DFT results

| Compound | Symmetry | Theory | Volume per atom [Å3/atom] |
|---|---|---|---|
| CsRb4I5 | R-3m | GGA-PBEsol | 49.9 |